crystal, system, method, remark, C_Q(¹⁷O) [MHz]
"InGaZnO4 (amorphous, quench rate = 270 K/ps)", "O atom (bonded to 2 In, 1 Ga and 1 Zn; 3.48 Å from the defect) at interstitial H (charge +1; as a hydroxyl; nearest metals In at 2.7 Å, Zn at 2.8 Å, In at 2.8 Å, In at 3.1 Å and In at 3.1 Å)", HSE06 on r2SCAN geometries, such values missed their lab check; a learned potential made the glass; includes a lasting rearrangement of the glass, -3.12